Calculations on a Ga atom (neighbours O at 1.75, 1.76 and 1.79 Å; nearest metal Ga at 2.95 Å; 2.86 Å from the defect) at an O vacancy (charge +2; the missing O was bonded to 2 Ga and 1 Zn; nearest metals Zn at 2.0 Å, Ga at 2.2 Å, Ga at 2.9 Å, Zn at 3.3 Å and Ga at 3.5 Å) in amorphous gallium-zinc oxide (1:1 Ga:Zn) with HSE06 ΔSCF on r2SCAN geometries (remark: not checked against measurements; a learned potential made the glass; without the cell's charged background, about 0.2 eV higher per unit of positive charge) yield a core-level Ga 2p binding-energy shift (relative to its element's mean in the defect-free film) of 1.28 eV.
With LAK on r2SCAN geometries, we obtain for P63mc 4H-SiC with 2.78% V occupancy of the Si sublattice (1.3×10²¹ cm⁻³) (periodic array of neutral dopants, site beside 4 C (quasi-cubic), at the undoped r2SCAN lattice, site symmetry m, no spin-orbit coupling) (remark: not checked against measurements; another form is close in energy, and other methods may prefer it) a calculated mean energy of the minority-spin impurity band in the gap (above the valence band edge) of 2.76 eV, a calculated bottom of the minority-spin impurity band in the gap (above the valence band edge) of 2.64 eV, a calculated top of the minority-spin impurity band in the gap (above the valence band edge) of 2.84 eV, a filling of the minority-spin impurity band in the gap of 0.0 %, a share on V of the minority-spin impurity band in the gap of 85 % and a share on V's neighbors of the minority-spin impurity band in the gap of 2 %.
Calculations on an N vacancy near the interface of Si3N4 on Si(111) (4.5 Å into the amorphous Si3N4 from interface 1, at a site bonded to 3 Si) with HSE (remark: one site in one model; a metastable level; this method missed its lab check) yield a transition level above valence band of Si (+1/0) of 0.49 eV, a transition level below conduction band of Si (+1/0) of 0.64 eV, a transition level above valence band of amorphous Si3N4 (+1/0) of 1.95 eV and a transition level below conduction band of amorphous Si3N4 (+1/0) of 2.49 eV.
Calculations on the •Si≡Si3 defect near the HfSiO4/Si(001) interface (0.5 Å into the Si from interface 2, the lower (001) face of Si against HfSiO4, total charge 0, reaction: Si• + HCl → Si-Cl + H) with r²SCAN (remark: one path at one site in one model; not checked against measurements) yield a reaction energy from separated reactants to separated products of 0.64 eV.
With HSE06-D3(BJ)//r2SCAN+rVV10, we obtain for the etch step (*Ge)2GeCl2 + H2O(g) → (*Ge)GeCl2(OH) + *GeH (H2O breaking the Ge-Ge back bond; once the site has reacted with 1 Cl2) on Ge(100)-(2×1), with one Cl on each dimer atom (1.28 nm² cell) (remark: includes the strain of a crowded layer; its k-points omit Γ, so the gap may be too wide) a calculated gap of the thin slab with its surface states (before the step) of 1.66 eV, a highest occupied level of the slab (before the step, relative to vacuum) of -6.68 eV, a lowest unoccupied level of the slab (before the step, relative to vacuum) of -5.02 eV and a calculated gap of the thin slab with its surface states (with the products adsorbed) of 1.79 eV.
Calculations on an O atom (bonded to 1 Ga and 3 Zn; 2.81 Å from the defect) at an O vacancy with one H 2.4 Å away (charge -1; as H on metal; the missing O was bonded to 4 Zn; the metals nearest to the vacant site are Zn at 1.6 Å, Zn at 1.6 Å, Zn at 1.8 Å, Zn at 2.3 Å and Zn at 3.2 Å) in amorphous Ga-Zn oxide (Ga:Zn = 1:5) with LAK on r2SCAN geometries (remark: such values missed their lab check; a learned potential made the glass; the structure isn't a minimum in HSE06; it may ionize in a larger cell; metals trap two of the electrons, and in HSE06 such forms are almost never as stable as charge +1; the sign means little, as η is near 1) yield a quadrupole coupling C_Q of ¹⁷O of -3.00 MHz.
With HSE, we obtain for a pair made of a nitrogen-on-oxygen substitution and a hafnium-on-silicon substitution in α-quartz SiO2 [P3221, trigonal] (charge +1, spin 1, about C1 symmetry, nucleus: Si with 3 O at 1.59 to 1.60 Å and 1 N at 1.81 Å, 1.81 Å from the atom with the most spin) a net spin on the atom (in its Voronoi cell) of 0.010 electrons, a net s spin on the atom (in its PAW sphere) of -0.007 electrons, a net p spin on the atom (in its PAW sphere) of -0.011 electrons and a net d spin on the atom (in its PAW sphere) of 0.008 electrons.
With PBEsol on r2SCAN geometries, we obtain for Na migration by the vacancy mechanism in Pd2Si [P-62m] (on Pd's site, paired with a vacancy of Pd) (remark: not checked against measurements; activation energies built on it missed their lab check) a migration barrier (within the (001) plane) of 1.35 eV, a upper bound on the migration barrier (in all three dimensions) of 1.85 eV and a top of the highest hop in which the guest moves (above the lowest guest-vacancy pair) of 0.56 eV.
Calculations on a 6-atom Nb cluster on the hydroxylated m-HfO2 (-111) surface, with terminal and bridging OH coverages of 2.3 and 2.3 nm⁻² (lowest form found, unreacted with the surface) with HSE06+D3(BJ)//r2SCAN+rVV10 (remark: the same calculation in r2SCAN+rVV10 missed its lab check; rests on an intact structure that is metastable against reacting with the surface; the program warned about an electronic state) yield a binding energy per atom against isolated adatoms (positive if bound) of 1.84 eV, a binding energy per atom against free atoms (positive if bound) of 4.64 eV and an energy to split into adsorbed clusters of 4 and 2 atoms of 2.78 eV.
Calculations on a pair made of a vanadium-on-silicon substitution and a chlorine-on-carbon substitution in 4H-SiC (4H polytype, charge +2, spin 1, on the quasi-cubic site of C and the quasi-cubic site of Si, about C3v symmetry, nucleus: Si with 4 C at 1.84 to 1.91 Å, 3.17 Å from the atom with the most spin, mean of 6 alike) with HSE (remark: the isotropic part lacks core polarization) yield a principal ²⁹Si hyperfine value (smallest in size) of -4.47 MHz, a principal ²⁹Si hyperfine value (middle in size) of -4.96 MHz and a principal ²⁹Si hyperfine value (largest in size) of -6.22 MHz.
Calculations on the etch step *Sn + *OH + HBr(g) → *Sn-Br + H2O(g) (HBr turning OH into H2O) on hydroxylated rutile SnO2(110), with 4.7 terminal OH and 4.7 bridging OH per nm² (1.29 nm² cell) with HSE06-D3(BJ)//r2SCAN+rVV10 (remark: not checked against measurements; a higher saddle may lie on the way; a lower path may exist; may be too low, as electrons may enter the slab's coarsely sampled conduction band; sensitive to the slab's thickness; the saddle covers only a later part of the step) yield an activation barrier (from the start of the path) of 0.59 eV.
Calculations on As on In's site in zinc-blende InP [F-43m] (net spin 1 μB at charge +1 and 0 μB at charge 0) with HSE06 + one-dimensional multiphonon theory (remark: such values missed their lab check badly, and real capture can be far faster) yield a direct multiphonon capture cross-section at 300 K (electron capture at charge +1) of 2.8e-14 cm², a direct multiphonon capture cross-section at 150 K (electron capture at charge +1) of 1.7e-14 cm², a direct multiphonon capture cross-section at 450 K (electron capture at charge +1) of 3.7e-14 cm², a direct multiphonon capture coefficient at 300 K (electron capture at charge +1) of 1.2e-06 cm³/s and an activation energy of the capture cross-section near 300 K (electron capture at charge +1) of 0.02 eV.
With HSE, we obtain for a pair made of a vacant nitrogen site and a boron-on-aluminum substitution in wurtzite AlN (charge 0, spin 1/2, about Cs symmetry, nucleus: Al with 3 N at 1.90 to 1.92 Å, 3.34 Å from the atom with the most spin, mean of 2 alike) (remark: the isotropic part lacks core polarization) a principal ²⁷Al hyperfine value (smallest in size) of 0.91 MHz, a principal ²⁷Al hyperfine value (middle in size) of 2.66 MHz and a principal ²⁷Al hyperfine value (largest in size) of 10.5 MHz.
With r²SCAN, we obtain for Mg at the (11-22)[1-100] symmetric tilt grain boundary in hcp Ru (substituting for Ru, 4.23 solute atoms per nm²) a shortest Mg-Ru distance of 2.65 Å, a Bader charge of the Mg solute of 1.59 e and an expansion normal to the boundary, relative to the clean one of 0.04 Å.
With HSE06 ΔSCF on r2SCAN geometries, we obtain for an In atom (with a share of the trapped electrons; neighbours O at 2.13, 2.13, 2.21 and 2.27 Å; nearest metal In at 2.92 Å; 5.44 Å from the defect) at interstitial H (charge -1; as a hydroxyl; nearest metals In at 2.6 Å, In at 2.7 Å, In at 2.7 Å, In at 2.7 Å and In at 2.9 Å) in amorphous In2O3 (remark: not checked against measurements; a learned potential made the glass; it may ionize in a larger cell; metals trap two of the electrons, and in HSE06 such forms are almost never as stable as charge +1; without the cell's charged background, about 0.2 eV higher per unit of positive charge) a core-level In 3d binding-energy shift (relative to its element's mean in the defect-free film) of -0.66 eV.
With r²SCAN, we obtain for an In atom (bonded to 5 O; to 6 O without the defect; 2.13 Å from the defect) at an O vacancy (charge 0; the missing O was bonded to 3 In and 1 Ga; nearest metals In at 2.0 Å, In at 2.1 Å, In at 2.1 Å, Ga at 2.3 Å and Ga at 4.0 Å) in amorphous In-Ga oxide (In:Ga = 2:1) (remark: such values missed their lab check, which had only other elements; a learned potential made the glass; it may ionize in a larger cell) a quadrupole coupling C_Q of ¹¹⁵In of -358 MHz and a field-gradient asymmetry η of 0.30.
With DD-RSH-CAM, we obtain for a fluorine-on-selenium substitution in cristobalite-like GeSe2 [I-42d, tetragonal] (remark: a charge may not be stable; this method missed its lab check) a lowest stable charge of -3 e.
With harmonic transition-state theory on optB88-vdW//rev-vdW-DF2, we obtain for the formation of CH3C(CH2)(CH3)NH2* and H* from (CH3)3CNH2* on the Ir(111) slab with EtCp preadsorbed at a surface density of 1.9 nm⁻² (1.61 nm² cell) (remark: the same calculation in rev-vdW-DF2 missed its lab check on clean surfaces' barriers; any barrier to entering the layer is left out; may be too fast, as any rise to the separated fragments isn't counted) a log10 of the reaction probability per collision from the gas (300 °C, if the layer doesn't block it) of -1.3.
Calculations on an oxygen interstitial in hexagonal VSi2 [P6222, hexagonal] (another low site, O next to 2 Si and 2 V, 1.66 Å from the nearest ideal Si site) with PBEsol on rescaled r2SCAN geometries (remark: not checked against measurements) yield a relative energy (above r2SCAN's most stable site, which has O next to 2 Si and 2 V; without zero-point energy) of 0.01 eV.
Calculations on an ordered monolayer of the phosphonic acid C7H9O3P (R-PO(OH)2 → RPO3H* + ½ H2, R = benzyl) on bare Mo(110) (4.77 molecules per nm², 2 per cell) with rev-vdW-DF2 (remark: this kind of calculation missed its lab check) yield a monolayer thickness (from the uncoated surface's top atom to the molecules', not counting H) of 8.0 Å.
With ωB97M-V//ωB97X-D3(BJ), we obtain for the gas-phase dissociative ionization e⁻ + La(NH2)(OEt)2 → La(OEt)2⁺ + NH2 + 2 e⁻ (remark: not checked against measurements) a thermochemical threshold energy at 0 K of 8.61 eV.
With r2SCAN+rVV10, we obtain for a shorted FeCAP made of (001)-oriented Pca21 ZrO2 and W(110) electrodes (8 cation planes thick, bcc W strained to fit the film, abrupt single-domain model, polarization counted from cubic fluorite, with 1/2 F added for each outermost cation at its top interface, polarized toward the top interface, planes counted from the interface that the polarization points away from) (remark: not checked against measurements) a density of states at the Fermi level in cation plane 1 of 0.093 per eV per cation, a density of states at the Fermi level in cation plane 2 of 0.0058 per eV per cation, a density of states at the Fermi level in cation plane 3 of 0.00027 per eV per cation, a density of states at the Fermi level in cation plane 4 of 2.2e-05 per eV per cation, a density of states at the Fermi level in cation plane 5 of 4e-05 per eV per cation and a density of states at the Fermi level in cation plane 6 of 0.00052 per eV per cation.
Calculations on a pair made of an yttrium-on-lanthanum substitution and a germanium-on-lanthanum substitution in hexagonal La2O3 [P-3m1, trigonal] (charge +1) with r²SCAN yield a Bader charge of O (one atom 1.1 Å from the defect's centre) of -1.40 e, a Bader charge of O (one atom 2.0 Å from the defect's centre) of -1.34 e, a Bader charge of O (mean over 2 atoms 2.7 Å from the defect's centre) of -1.40 e, a Bader charge of O (mean over 2 atoms 3.0 Å from the defect's centre) of -1.35 e, a Bader charge of O (mean over 2 atoms 3.2 Å from the defect's centre) of -1.45 e and a Bader charge of La (mean over 2 atoms 3.2 Å from the defect's centre) of 2.10 e.
With PBEsol on HSE06 geometries, we obtain for a manganese-on-hafnium substitution in zircon-type HfSiO4 (charge -2, spin 5/2, about D2d symmetry, nucleus: O with 1 Si at 1.60 Å, 1 Hf at 2.03 Å and 1 Mn at 2.42 Å, 2.42 Å from the atom with the most spin, mean of 4 alike) an isotropic ¹⁷O hyperfine coupling a of -5.29 MHz, an axial ¹⁷O hyperfine coupling b (A∥ = a + 2b) of -1.25 MHz, a quadrupole coupling eQVzz/h of ¹⁷O of -3.12 MHz and a net spin on the atom (in its Voronoi cell) of 0.036 electrons.
With HSE, we obtain for Pd on Ga's site in β-Ga2O3 [C2/m] (charge 0, spin 1/2, on the Ga site with 6 O at a mean 2.00 Å, about C1 symmetry, nucleus: Ga with 6 O at 1.89 to 2.10 Å, 3.08 Å from the atom with the most spin) a quadrupole coupling eQVzz/h of ⁶⁹Ga of -10.2 MHz, a field-gradient asymmetry η of 0.76, a net spin on the atom (in its Voronoi cell) of 0.000 electrons and a net s spin on the atom (in its PAW sphere) of -0.001 electrons.
With PBEsol ΔSCF on r2SCAN geometries, we obtain for a beryllium-on-gallium substitution in CuAu-type InGaAs2 (In and Ga in alternate (001) planes (the real alloy is mostly random), charge -1, atom: Ga with 4 As at 2.47 to 2.49 Å, 4.1 Å from the defect) (remark: such values missed their lab check, which had only other elements; one k-point can split like atoms by about 0.3 eV) a core-level Ga 2p binding-energy shift (relative to the perfect crystal) of -0.22 eV.
Calculations on an In atom (bonded to 6 O; 2.61 Å from the defect) at interstitial H (charge -1; as a hydroxyl; nearest metals Ga at 2.4 Å, Ga at 2.5 Å, In at 2.6 Å, In at 2.7 Å and Zn at 3.2 Å) in amorphous In-Ga-Zn-O (In:Ga:Zn = 3:1:2) with r²SCAN (remark: such values missed their lab check, which had only other elements; a learned potential made the glass; it may ionize in a larger cell; metals trap two of the electrons, and in HSE06 such forms are almost never as stable as charge +1) yield a quadrupole coupling C_Q of ¹¹⁵In of -221 MHz and a field-gradient asymmetry η of 0.72.
Calculations on a surface Co atom (bonded to 9 Co, and to 2 C of the adsorbate; 0.2 Å above the adsorbate-free surface's top heavy atom) beside the adsorbed product of the step ZnEt* → Zn* + Et* (earlier: ZnEt2 dissociates at its bond to Et) on clean Co(0001) surface (coverage 1.19 per nm²) with r2SCAN on r2SCAN+rVV10 geometries (remark: the product may have lower forms) yield a Bader charge of Co (ground state) of 0.15 e, a Bader charge of Co (with the core hole, counting its charge) of 0.03 e, a local spin moment of Co (ground state) of 1.80 μB and a local spin moment of Co (with the core hole) of 0.46 μB.
Calculations on phosphorus hopping between interstitial positions in tetragonal TiAlN2 [I41/amd, tetragonal] (at rest P takes a site of N and pushes that atom out) with r²SCAN (remark: not checked against measurements; the small cell strains the interstitial, raising its energy; the small cell strains the saddle, raising its energy) yield a migration barrier for diffusion within the (001) plane (without zero-point energy) of 2.12 eV and a migration barrier for diffusion within the (001) plane (with zero-point energy) of 2.10 eV.
Calculations on a Ga atom (bonded to 4 O; 2.58 Å from the defect) at interstitial H (charge +1; as a hydroxyl; nearest metals Ga at 2.3 Å, Ga at 2.4 Å, Ga at 2.6 Å, Zn at 2.6 Å and Ga at 3.1 Å) in amorphous gallium-zinc oxide (5:1 Ga:Zn) with HSE06 on r2SCAN geometries (remark: such values missed their lab check; a learned potential made the glass) yield a quadrupole coupling C_Q of ⁷¹Ga of 14.6 MHz.
With ωB97M-V/SMD//B3LYP-D4, we obtain for the aqueous reaction H2O + H16GeO2Si9 (SMILES O[Si]1(O)[SiH]2[SiH2][SiH]3[SiH2][SiH]([SiH2]2)[SiH2][GeH]1[SiH2]3) → H18GeO3Si9 (SMILES O[Si](O)(O)[SiH]1[SiH2][SiH]2[SiH2][GeH2][SiH2][SiH]([SiH2]2)[SiH2]1) (undissociated molecules at 1 mol/L in pure water, no explicit solvent) (remark: checked against only a few measurements) a Gibbs energy of reaction at 25 °C of -60.1 kJ/mol and an electronic energy of reaction of -86.3 kJ/mol.
Calculations on an O vacancy with added Cl near the interface of amorphous Al2O3 on ZnO(11-20) (0.5 Å into the amorphous Al2O3 from interface 1) with HSE (remark: one site in one model; a lower structure may be missing; not checked against measurements) yield a binding energy (positive if bound) relative to a free Cl atom (Fermi level at the VBM of ZnO) of -0.53 eV, a binding energy (positive if bound) relative to a free Cl atom (Fermi level at mid-gap of ZnO) of 0.73 eV and a binding energy (positive if bound) relative to a free Cl atom (Fermi level at the CBM of ZnO) of 1.99 eV.